Simulation summary

PET-OMAD-S (machine-learned potential) predicts that CsLiZnTe2 (I-4m2, tetragonal) has a ΔEf of -0.87 eV per atom.

HSE06 gives WAl8 (I4/mmm, tetragonal) a ΔEf of 0.00 eV per atom.

r²SCAN+rVV10 predicts that CaNi2Al (P4/mmm, tetragonal) has a ΔEf of -0.21 eV per atom.

r²SCAN gives Eu2CuH6 (P-3m1) a ΔEf of -0.45 eV per atom.

LDA predicts that ordered Mg0.5Zn0.5Pd (Pm-3m, cubic) (remark: doubtful: it includes the strain energy of another functional's geometry) has a ΔEf of -0.65 eV per atom.

PET-OMat-S (machine-learned potential) gives Rb3NaS2 (P-4m2) a ΔEf of -0.96 eV per atom.

PBEsol predicts that SrPdPt2O6 (Cmmm, orthorhombic) has a ΔEf of -1.10 eV per atom.

r²SCAN+D3(BJ) predicts that TiSn3S5Te3 (P3m1, trigonal) has a ΔEf of -0.56 eV per atom.